Computed values

When oxygen vacancy near the a-Al2O3/a-InGaZn4O7 interface (0.2 Å deep in a-InGaZn4O7, measured from interface 2) is calculated with DFT (r2SCAN) (remark: one site in one model; one charge is only metastable; the glass itself may hold the carrier; the same calculation in HSE06 missed its lab check), the transition level above valence band of amorphous InGaZn4O7 (+1/0) is 1.37 eV.
When an O vacancy with added 2 H near the interface of amorphous HfO2 on amorphous InGaZn4O7 (1.0 Å into the amorphous HfO2 from interface 1) is calculated with TASK (remark: one site in one model; one charge is only metastable; the passivant doesn't stay bonded at the defect; the defect moves or rebonds away from this site; a nearby site is lower; a lower state of another sort isn't counted; its depth differs with its charge; the same calculation in HSE06 missed its lab check), the transition level above valence band of amorphous InGaZn4O7 (+4/+2) is 2.44 eV.